Simulation summary

Compound; Symmetry; Theory; Computed band gap [eV]
CsRbPdGe2; P-1; DFT-PBEsol; 0.00
HfZr2Si2; P4/mbm; DFT-r2SCAN; 0.00
BaZnO2; Cmcm; DFT-HSE06; 3.88
ZnScGaO4; P2/m; DFT-HSE06; 4.26